amorphous InGaZnO4 quenched at 3 K/ps, O atom (of a hydroxyl; neighbours Ga at 2.00 Å (which has 5 O), In at 2.17 Å (6 O); H at 0.987 Å; 0.99 Å from the defect) at interstitial H (charge -1; as a hydroxyl; nearest metals Ga at 2.4 Å, In at 2.5 Å, In at 2.8 Å, In at 3.2 Å and Zn at 3.3 Å) | HSE06 ΔSCF on r2SCAN geometries (remark: a learned potential made the glass; it may ionize in a larger cell; metals trap two of the electrons, and in HSE06 such forms are almost never as stable as charge +1; includes a lasting rearrangement of the glass; without the cell's charged background, about 0.2 eV higher per unit of positive charge) | XPS chemical shift ΔEb of the O 1s level relative to its mean in the defect-free film 0.74 eV